DFT results

| compound | case | functional | remark | result |
|---|---|---|---|---|
| clean Cu(100) | ordered monolayer of the phosphonic acid C18H39O3P (R-PO(OH)2 → RPO3* + H2, R = octadecyl), 5.26 molecules per nm², 2 per cell | r²SCAN+rVV10 on rev-vdW-DF2 geometries | this kind of calculation missed its lab check; such changes were mostly too negative | change in work function after coating (Δφ) 0.44 eV |
| clean (001) surface of monoclinic HfO2 | ordered monolayer of the thiol C12H26S (R-SH → RS* + H*, R = dodecyl, H* on a surface anion), 2.53 molecules per nm², 2 per cell | optB88-vdW on rev-vdW-DF2 geometries | this kind of calculation missed its lab check; such changes were mostly too negative; includes a rearrangement of the surface | WF shift vs. uncoated substrate (flat-band vacuum-level step) -0.75 eV |
| bare anatase TiO2(101) | ordered monolayer of the thiol C6H6S (R-SH → RS* + H*, R = phenyl, H* on a surface anion), 3.45 molecules per nm², 2 per cell | r²SCAN+rVV10 on rev-vdW-DF2 geometries | this kind of calculation missed its lab check; such changes were mostly too negative | WF shift vs. uncoated substrate (flat-band vacuum-level step) -0.38 eV |
| bare α-Al2O3(0001) | ordered monolayer of the sulfonic acid C18H38O3S (R-SO3H → RSO3* + H*, R = octadecyl, H* on a surface anion), 5.11 molecules per nm², 1 per cell | optB88-vdW on rev-vdW-DF2 geometries | this kind of calculation missed its lab check; such changes were mostly too negative | WF shift vs. uncoated substrate (flat-band vacuum-level step) -2.04 eV |
| bare Cu2O(111) | ordered monolayer of the amine C6H7N (R-NH2 → RNH2*, R = phenyl), 4.84 molecules per nm², 3 per cell | r²SCAN+rVV10 on rev-vdW-DF2 geometries | this kind of calculation missed its lab check; such changes were mostly too negative; a non-stoichiometric surface may be more stable; not every molecule is bonded to the surface; includes a rearrangement of the surface | WF shift vs. uncoated substrate (flat-band vacuum-level step) -1.68 eV |
| unmodified AlN (10-10) surface | ordered monolayer of the thiol C12H26S (R-SH → RS* + H*, R = dodecyl, H* on a surface anion), 3.24 molecules per nm², 1 per cell | r²SCAN+rVV10 on rev-vdW-DF2 geometries | this kind of calculation missed its lab check; such changes were mostly too negative | WF shift vs. uncoated substrate (flat-band vacuum-level step) -0.86 eV |
| bare rutile SnO2(110) | ordered monolayer of the thiol C12H26S (R-SH → RS* + H*, R = dodecyl, H* on a surface anion), 2.33 molecules per nm², 1 per cell | optB88-vdW on rev-vdW-DF2 geometries | this kind of calculation missed its lab check; sensitive to the slab's thickness; such changes were mostly too negative | WF shift vs. uncoated substrate (flat-band vacuum-level step) -1.16 eV |
| bare monoclinic WO3(001) | ordered monolayer of the sulfonic acid C10H5F17O3S (R-SO3H → RSO3* + H*, R = 1H,1H,2H,2H-perfluorodecyl, H* on a surface anion), 1.84 molecules per nm², 1 per cell | rev-vdW-DF2 | this kind of calculation missed its lab check; such changes were mostly too negative; protons moved, so the layer isn't quite the equation's product | WF shift vs. uncoated substrate (flat-band vacuum-level step) -0.66 eV |
| unmodified TiN (100) surface | ordered monolayer of the alkyne C10H18 (R-C≡CH → RCC* + ½ H2, R = octyl), 3.74 molecules per nm², 1 per cell | optB88-vdW on rev-vdW-DF2 geometries | this kind of calculation missed its lab check; such changes were mostly too negative; noisy by about 0.05 eV | change in work function after coating (Δφ) 0.75 eV |
| clean Ru(0001) | ordered monolayer of the alcohol C4H10O (R-OH → RO* + ½ H2, R = butyl), 4.54 molecules per nm², 2 per cell | BEEF-vdW on rev-vdW-DF2 geometries | this kind of calculation missed its lab check; such changes were mostly too negative | change in work function after coating (Δφ) -1.60 eV |
| clean (-111) surface of monoclinic ZrO2 | ordered monolayer of the amine C12H27N (R-NH2 → RNH2*, R = dodecyl), 2.25 molecules per nm², 1 per cell | r²SCAN+rVV10 on rev-vdW-DF2 geometries | this kind of calculation missed its lab check; such changes were mostly too negative | WF shift vs. uncoated substrate (flat-band vacuum-level step) -1.34 eV |
| H-passivated Si(111) surface with one H per top-layer Si | ordered monolayer of the alkyne C10H18 (Si-H* + R-C≡CH → Si-CH=CHR*, R = octyl), 3.13 molecules per nm², 2 per cell | BEEF-vdW on rev-vdW-DF2 geometries | this kind of calculation missed its lab check; such changes were mostly too negative | WF shift vs. uncoated substrate (flat-band vacuum-level step) -0.91 eV |